Calculated properties

At the r2SCAN+rVV10 level, a Mo vacancy near the interface of a-SiO2 on single-layer MoS2 (3.1 Å into the 2D MoS2 monolayer from interface 1, 6 S nearest neighbours) (remark: one site in one model; one charge is only metastable; a broken-symmetry spin state; the same calculation in HSE06 missed its lab check) shows a transition level above valence band of monolayer MoS2 (+1/0) of -0.15 eV.
At the TASK level, an O vacancy near the interface of amorphous HfO2 on monolayer MoS2 (3.0 Å into the amorphous HfO2 from interface 2, at a site bonded to 4 Hf) (remark: one site in one model; one charge is only metastable; the same calculation in HSE06 missed its lab check) shows a transition level above valence band of monolayer MoS2 (+1/0) of 2.77 eV.
At the r2SCAN+rVV10 level, a near-interface O vacancy complexed with 2 H atoms at a-Al2O3/monolayer MoS2 (within non-crystalline Al2O3, 1.5 Å from interface no. 1) (remark: one site in one model; one charge is only metastable; includes a wider rearrangement of the stack; the defect moves or rebonds away from this site; the same calculation in HSE06 missed its lab check) shows a transition level above valence band of monolayer MoS2 (+2/0) of 1.75 eV.
At the TASK level, an N vacancy with added F near the interface of h-BN on monolayer MoS2 (1.8 Å into the h-BN from interface 1) (remark: one site in one model; one charge is only metastable; includes a wider rearrangement of the stack; the same calculation in HSE06 missed its lab check) shows a transition level above valence band of monolayer MoS2 (+2/+1) of 1.77 eV.